Computed values

Calculations on Rh at the Si position in zinc-blende carborundum (overall spin moment 0 μB when the defect charge is +1, 1 μB when it is 0) with DD-r2SCAN yield a transition level ε(+/0) measured from the VBM of 1.83 eV and a transition level ε(+/0) measured down from the CBM of 0.77 eV.